Calculated properties

We ran r²SCAN on interstitial P diffusion in cubic yttrium oxide (path: the lowest for long-range travel, charge -1) (remark: a rival form or path lies close; not checked against measurements) and found that its migration volume ΔV<sub>m</sub> = ∂E<sub>m</sub>/∂P is 4.0 Å^3, its strain derivative of the migration barrier for biaxial strain in the (001) plane (tensile positive), minimum over orientations is -131 meV/%, its highest slope of migration energy vs. tensile biaxial strain in the (001) plane among hop orientations is 15 meV/%, its min. dE_m/dε over orientations (uniaxial stress ∥ [110], tensile ε > 0) is -114 meV/% and its maximum strain derivative of the migration barrier over orientations, uniaxial stress along [110] (tensile strain positive) is 73 meV/%.
We ran r2SCAN+rVV10 on rescaled PBEsol geometries on the crystal surface cut parallel to the (7 5 -1) plane of cubic iridium (No. 225) (non-reconstructed, misoriented from the (110) plane) (remark: not checked against measurements) and found that its E<sub>vac</sub> − E<sub>F</sub> is 5.05 eV.
When an In atom (bonded to 6 O; to 5 O without the defect; 3.45 Å from the defect) at an O vacancy (charge +2; the missing O was bonded to 3 In; nearest metals In at 2.2 Å, In at 2.3 Å, In at 2.4 Å, In at 3.1 Å and In at 3.2 Å) in glassy In<sub>2</sub>O<sub>3</sub> is calculated with r²SCAN (remark: such values missed their lab check, which had only other elements; a learned potential made the glass), the C_Q(¹¹⁵In) is 256 MHz and the quadrupolar asymmetry parameter η<sub>Q</sub> is 0.18.
We ran r2SCAN ΔSCF on r2SCAN+rVV10 geometries on an N atom (in C4H12N2Sn; bonded to 2 C and Sn; one of 2 alike) of the adsorbed product of the step O-H* + O-Sn(NMe2)3* → (O)2Sn(NMe2)2* + HNMe2 (earlier: Sn(NMe2)4 binds at O-H and loses NMe2 as HNMe2) on hydroxyl-terminated beta-Ga<sub>2</sub>O<sub>3</sub> (010) surface carrying 5.8 OH/nm² at terminal sites and 5.8 OH/nm² at bridging sites (coverage 0.73 × 10¹⁴ cm⁻²) (remark: not checked against measurements; the product may have lower forms) and found that its N 1s core-level shift (CLS) referenced to N with 2 C and one Sn as bonded neighbors in the isolated Sn(NMe2)4 molecule is -1.01 eV, its ΔBE_initial(N 1s) vs. N bonded to 2 C and Sn in Sn(NMe2)4(g) is -0.28 eV and its ΔE<sub>FS</sub>, final-state part of the N 1s CLS referenced to N bound to 2 C and Sn in gaseous Sn(N(CH3)2)4 is -0.73 eV.